Task: estimate the optB88-vdW result for MgHfNbAg (P4mm).
Answer: N(E) within ~0.2 eV of E$_{F}$ 0.737 states/eV per atom and ⟨v$_{F}$⟩ 3.566 10⁵ m/s

Q: What does vdW-DF2 give for tetragonal PdF$_{2}$ (TiO2 (rutile) type input geometry)?
A: The N(E) within ~0.2 eV of E$_{F}$ is 0.922 states/eV per atom.

Task: estimate the rMS-RPBEl result for Ti$_{5}$VSn$_{2}$O$_{2}$ (Amm2).
Answer: N(E) within ~0.2 eV of E$_{F}$ 0.647 states/eV per atom

Q: What does r2SCAN+rVV10 give for Ti$_{4}$CrN$_{4}$ (I4/m)?
A: The N(E) within ~0.2 eV of E$_{F}$ is 0.384 states/eV per atom, the spin polarization around the Fermi energy is -20.24 % and the highest spin moment of any atom is 1.990 μB.

Q: What does r2SCAN+SOC give for ZrTi$_{2}$MoZn$_{2}$ (Cmmm) (uniaxial [001] strain of +3%, laterally clamped)?
A: The N(E) within ~0.2 eV of E$_{F}$ is 0.892 states/eV per atom, the E$_{strain}$ is 8.362 meV per atom and the axial stress under uniaxial loading (tensile positive) is 5.094 GPa.

Task: estimate the SCAN+rVV10 result for BaGdS$_{2}$ (R$\bar{3}$m) (-2.4% isotropic strain within the (0001) plane).
Answer: N(E) within ~0.2 eV of E$_{F}$ 0.365 states/eV per atom, ⟨v$_{F}$⟩ 6.179 10⁵ m/s, spin polarization around the Fermi energy -0.98 % and highest spin moment of any atom 6.909 μB

Q: What does r2SCAN meta-GGA give for MoCrIr$_{6}$ (P4/mmm) ([100] axis strained uniaxially by -1.5%)?
A: The N(E) within ~0.2 eV of E$_{F}$ is 0.593 states/eV per atom, the spin polarization around the Fermi energy is 44.34 % and the highest spin moment of any atom is 2.818 μB.

Q: What does v2-sregTM give for NbWO$_{4}$ (Cmmm)?
A: The N(E) within ~0.2 eV of E$_{F}$ is 0.487 states/eV per atom.

Q: What does rSCAN give for TiVMo$_{2}$N$_{4}$ (P3m1)?
A: The N(E) within ~0.2 eV of E$_{F}$ is 0.461 states/eV per atom.

Task: estimate the HSE06 hybrid DFT result for MgZrPdHg (F$\bar{4}$3m).
Answer: N(E) within ~0.2 eV of E$_{F}$ 0.397 states/eV per atom and ⟨v$_{F}$⟩ 6.635 10⁵ m/s

Q: What does r2SCAN meta-GGA give for Ca2HfNb3Ir4 (C222)?
A: The N(E) within ~0.2 eV of E$_{F}$ is 0.360 states/eV per atom.

Q: What does optB88-vdW give for PtCu$_{6}$ (R$\bar{3}$)?
A: The N(E) within ~0.2 eV of E$_{F}$ is 0.296 states/eV per atom.

Task: estimate the DFT (PBEsol) result for Ba$_{2}$CaNbS$_{6}$ (C2/m).
Answer: N(E) within ~0.2 eV of E$_{F}$ 0.555 states/eV per atom

Q: What does DFT-LDA give for CaCdMg$_{4}$Cu$_{4}$ (P$\bar{1}$)?
A: The N(E) within ~0.2 eV of E$_{F}$ is 0.422 states/eV per atom.

Q: What does TASK give for NaCl-type HgTe?
A: The N(E) within ~0.2 eV of E$_{F}$ is 0.569 states/eV per atom and the ⟨v$_{F}$⟩ is 7.763 10⁵ m/s.

Task: estimate the r2SCAN meta-GGA result for Mn$_{6}$FeGaO$_{2}$ (Fm$\bar{3}$m) (constrained to the Mn$_{6}$FeGaN$_{2}$ lattice).
Answer: N(E) within ~0.2 eV of E$_{F}$ 0.411 states/eV per atom, spin polarization around the Fermi energy -16.49 % and highest spin moment of any atom 3.422 μB

Q: What does AM05 give for ZnSe (Fm$\bar{3}$m)?
A: The N(E) within ~0.2 eV of E$_{F}$ is 0.360 states/eV per atom and the ⟨v$_{F}$⟩ is 4.771 10⁵ m/s.

Q: What does DFT (PBEsol) give for VHfCN (R3m) ([1$\bar{1}$00] axis strained uniaxially by -1.5%)?
A: The N(E) within ~0.2 eV of E$_{F}$ is 0.426 states/eV per atom, the ⟨v$_{F}$⟩ is 4.160 10⁵ m/s, the E$_{strain}$ is 3.371 meV per atom and the axial stress under uniaxial loading (tensile positive) is -7.008 GPa.

Q: What does TM give for Y$_{2}$Rh$_{5}$P$_{2}$ (P4/mmm) (remark: doubtful)?
A: The N(E) within ~0.2 eV of E$_{F}$ is 0.479 states/eV per atom.

Task: estimate the GAM result for Mg2HfZrRh2Ga2 (P-4m2).
Answer: N(E) within ~0.2 eV of E$_{F}$ 0.533 states/eV per atom

Q: What does vdW-DF3-opt2 give for Ga$_{2}$PAs (P4/mmm)?
A: The N(E) within ~0.2 eV of E$_{F}$ is 0.495 states/eV per atom and the ⟨v$_{F}$⟩ is 7.591 10⁵ m/s.

Task: estimate the r2SCAN meta-GGA result for Ni$_{3}$AgCu$_{2}$Al$_{2}$ (R3m) (constrained to the Ni$_{3}$AgCu$_{2}$Sn$_{2}$ lattice).
Answer: N(E) within ~0.2 eV of E$_{F}$ 0.595 states/eV per atom

Task: estimate the BEEF-vdW result for Hf$_{5}$Ru (P4/mmm).
Answer: N(E) within ~0.2 eV of E$_{F}$ 1.017 states/eV per atom

Task: estimate the r2SCAN meta-GGA result for MgCrFe$_{2}$B$_{4}$ (Pmmm).
Answer: N(E) within ~0.2 eV of E$_{F}$ 0.317 states/eV per atom, spin polarization around the Fermi energy -17.23 % and highest spin moment of any atom 1.628 μB

Q: What does DFT (PBEsol) give for CrGa (P2$_{1}$) (remark: doubtful: it relaxed to a cell whose proportions differ from the given one's by over 8%)?
A: The N(E) within ~0.2 eV of E$_{F}$ is 0.443 states/eV per atom and the highest spin moment of any atom is 1.717 μB.

Q: What does HSE06 hybrid DFT give for CrMn$_{3}$ (Pm$\bar{3}$m)?
A: The N(E) within ~0.2 eV of E$_{F}$ is 0.549 states/eV per atom and the ⟨v$_{F}$⟩ is 7.369 10⁵ m/s.

Task: estimate the DFT-LDA result for Ta$_{2}$Co (I4/mcm).
Answer: N(E) within ~0.2 eV of E$_{F}$ 0.844 states/eV per atom

Task: estimate the DFT (PBEsol) result for V$_{2}$Ir$_{3}$Zn (P4/mmm) (at 1.5 GPa).
Answer: N(E) within ~0.2 eV of E$_{F}$ 0.888 states/eV per atom

Task: estimate the r2SCAN meta-GGA result for Pd$_{3}$Ni$_{2}$GeSi$_{4}$ (Amm2).
Answer: N(E) within ~0.2 eV of E$_{F}$ 0.422 states/eV per atom

Task: estimate the DFT-LDA result for Sc$_{2}$ZrNiCu$_{2}$Al$_{3}$ (Amm2).
Answer: N(E) within ~0.2 eV of E$_{F}$ 0.608 states/eV per atom

Q: What does HSE06 hybrid DFT give for B2 RuAl (+0.8% isotropic strain within the (110) plane)?
A: The N(E) within ~0.2 eV of E$_{F}$ is 0.633 states/eV per atom, the ⟨v$_{F}$⟩ is 6.680 10⁵ m/s, the E$_{strain}$ is 2.336 meV per atom and the average in-plane stress (tensile positive) is 3.433 GPa.

Q: What does DFT-LDA give for TaSi$_{2}$ (C2/m) ([001] axis strained uniaxially by -2%)?
A: The N(E) within ~0.2 eV of E$_{F}$ is 0.569 states/eV per atom.